Computed values

formula, system, functional, remark, result
V_O–H complex near the a-HfO2/a-SiO2 interface, 0.8 angstroms inside the SiO2 (amorphous) from interface 1, HISS, one site in one model; a metastable level in HSE06; the same calculation in HSE06 missed its lab check, "ε(+1/0) − E_VBM, a-HfO2 5.21 eV"
interstitial O near the a-HfO2/a-Al2O3 interface, "inside the amorphous Al2O3 film, 1.7 Å off interface 1, +2 state bonded to 2 aluminum and 1 hafnium, -2 state bonded to 3 aluminum", HSE06, one site in one model; the defect moves or rebonds away from this site; its depth differs with its charge; this method missed its lab check, "ε(+1/0) − E_VBM, a-HfO2 1.12 eV; thermodynamic transition level (+1/0), energy below the conduction band minimum of amorphous HfO2 4.44 eV; ε(+1/0) − E_VBM, a-Al2O3 1.20 eV; thermodynamic transition level (+1/0), energy below the conduction band minimum of amorphous Al2O3 4.23 eV"